According to DFT (r2SCAN), trigonal LuCuSe2 [P3m1, trigonal] has an Eb (hydrogenic donor) of 77.8 meV, an orbit radius of a donor electron in the hydrogenic model of 6.1 Å and an ε_static (point-charge screening) of 15.0. According to DFT (r2SCAN), monoclinic PdAuRe2N4 [Pm, monoclinic] has a net magnetic moment μ of 0.00 μB/atom. At the hybrid DFT (HSE06) level, tetragonal Li3CuS2 [I-42d, tetragonal] shows a calculated E_gap of 3.38 eV. According to DFT (r2SCAN), trigonal Zr5Hg4C2N2 [P-3m1, trigonal] has a ρ of 10.15 g/cm³, an E_compound − E_competing phases of 10 meV atom⁻¹, an energy of cohesion of 5.23 eV atom⁻¹ and a total DOS at the Fermi energy of 0.36 per eV per atom. At the DFT (r2SCAN) level, orthorhombic Sc3CO2 [Immm, orthorhombic] shows a surface energy of the most stable facet and termination of 1.70 J/m2 and a work function Φ for the most stable facet and termination of 2.65 eV. At the DFT (r2SCAN) level, the (3-1-21) face of rhombohedral NiPd3AlSi3 [R3, rhombohedral] (NM calculation) shows a specific surface energy of 0.95 J/m2. According to DFT (r2SCAN), the (511) face of orthorhombic ZrGa2 [Cmmm, orthorhombic] has an electron work function of 3.99 eV. According to DFT (r2SCAN), trigonal Hf2HgSnB3 [P-3m1, trigonal] has a formation energy from the elements of -0.67 eV atom⁻¹. At the DFT (PBEsol) level, TiPt5Si [P4/mmm] shows a formation energy from the elements of -0.87 eV atom⁻¹. At the DFT (r2SCAN) level, trigonal Sc4Ta2C5 [P-3m1, trigonal] shows a ρ of 6.90 g/cm³, an E_compound − E_competing phases of 50 meV atom⁻¹, an energy of cohesion of 7.10 eV atom⁻¹ and a total DOS at the Fermi energy of 0.24 per eV per atom. At the the study of adsorption in HSE06 (starting from r²SCAN's structures) level, the (001) face of monoclinic Pd4Sb [C2/m, monoclinic] shows a H adsorption energy (HSE06) of -0.54 eV, a S adsorption energy (HSE06) of -0.30 eV and a hydrogen adsorption energy minus sulfur adsorption energy with the HSE06 hybrid functional of -0.24 eV. According to DFT (r2SCAN), the (20-1) face of X2-yttrium orthosilicate has an IP of 6.56 eV. According to DFT (r2SCAN), the (01-18) face of rhombohedral CaCd2ZnO4 [R-3m, rhombohedral] has an IP of 4.87 eV. At the DFT (r2SCAN) level, cubic Li2ZnF4 [Fd-3m, cubic] shows a bulk modulus B of 75 GPa. At the DFT (PBEsol) level, the (111) face of cubic LiCaCuAl [F-43m, cubic] shows a specific surface energy of 0.67 J/m2. At the DFT (r2SCAN) level, Pt8Si3S [P4/nmm] shows a formation energy from the elements of -0.52 eV atom⁻¹.